The (010) surface of IrP2 [P21/c] (11.6 Å film) was studied in GGA-PBEsol, where its surface energy equals 1.99 J/m2.